Calculated properties

atomic Cl adlayer on Ir(111), slab cell with a surface area of 1.03 nm² by rev-vdW-DF2 → work function (1.0 per nm²) 5.55 eV, mean Bader charge per adsorbate (1.0 per nm²) -0.32 e, work function (1.9 per nm²) 5.38 eV, mean Bader charge per adsorbate (1.9 per nm²) -0.33 e, work function (3.9 per nm²) 5.14 eV, mean Bader charge per adsorbate (3.9 per nm²) -0.34 e
adsorbed OH layer on Sc/Si-terminated ScSi(010) (lattice constants c < a < b), slab cell with a surface area of 1.16 nm² by rev-vdW-DF2 (remark: the surface itself rearranges; may be far too high, as forms that rebuild the surface were set aside) → work function (14.6 per nm²) 3.41 eV, mean Bader charge per adsorbate (14.6 per nm²) -0.71 e, work function (15.5 per nm²) 2.93 eV, mean Bader charge per adsorbate (15.5 per nm²) -0.74 e
atomic Sc adlayer on Al/Sc-terminated Al3Sc(111), slab cell with a surface area of 1.16 nm² by rev-vdW-DF2 (remark: lies above a mixture of thinner and denser layers in rev-vdW-DF2) → work function (6.9 per nm²) 3.42 eV, mean Bader charge per adsorbate (6.9 per nm²) 0.54 e
Cu(111) surface carrying 6.1 adsorbed chlorine atoms per nm², with no termination before adsorption, 0.66 nm² slab cell by rev-vdW-DF2//r2SCAN+rVV10 (remark: r2SCAN+rVV10 missed its lab check on level shifts) → work function 5.44 eV, change in work function from the unmodified surface 0.38 eV